Computed values

Task: estimate the r2SCAN+rVV10 result for orthorhombic Ba2SrGe2Si2Se [Ima2] (plane: (1 0 0)).
Answer: band gap change under 1% in-plane tensile strain 33 meV